Computed values

Q: What does r2SCAN meta-GGA give for MgZnO2 (Pmc21) with W on 12.5% of the Mg sites (2.6×10²¹ cm⁻³) (ordered alloy, periodic array of neutral dopants, at the undoped r2SCAN lattice, no spin-orbit coupling) (remark: not checked against measurements; the host is distorted throughout the cell)?
A: The band centre of the minority-spin W d states in the conduction band above the VBM is 5.00 eV, the E<sub>min</sub> − E<sub>VBM</sub> of the minority-spin W d level in the conduction band is 3.78 eV, the E<sub>top</sub> of the minority-spin W d conduction-band level − E<sub>VBM</sub> is 7.34 eV, the electron occupancy of the spin-down (minority) W d level in the conduction band is 0.0 % and the localisation on W of the minority-spin W d level resonant in the conduction band is 53 %.